Simulation summary

1. ordered In1.5Al0.5NAs (space group Cm): r²SCAN unit cell dimension a 14.34 Å, cell length b 3.675 Å, c lattice constant 6.718 Å, density 5.782 g/cc, mean nearest-neighbour distance 2.216 Å, conventional-cell β 117.0 degrees
2. Ru9Pt (space group P-6m2), at 10 GPa: PET-MAD-S 1.6 (machine-learned potential) volume per atom 13 Å³ per atom
3. CaCoAgSi2 (space group I-4m2): HSE06 lowest zone-center optical phonon frequency (negative if imaginary) 125.4 cm^-1
4. OsTe2Br12 (space group C2/m): rVV10 formation energy -0.6 eV/atom
5. Zr3Ni4Ge4 (space group Immm), -2.4% biaxial strain in the (001) plane: r²SCAN maximum first-shell Ge–neighbour separation r_max 2.852 Å, strain perpendicular to the (001) plane 1.675 %
6. Sc3Rh2Pt (space group P4/mmm), -1% biaxial strain in the (001) plane: HISS (remark: doubtful: the k-mesh, or the interpolation on it, may be too coarse) DOS near EF (about ±0.2 eV) 0.276 states/eV per atom, strain-induced change in total energy 3.563 meV atom⁻¹, avg. in-plane stress (+ = tension) -3.382 GPa
7. Fe2YO (space group Imma), -0.5% uniaxial strain along [010]: PBEsol volume per atom 14 Å³ per atom
8. V3Nb5 (space group P4/mmm), on the lattice of V3Mo5: PBEsol DOS near EF (about ±0.2 eV) 1.449 states/eV per atom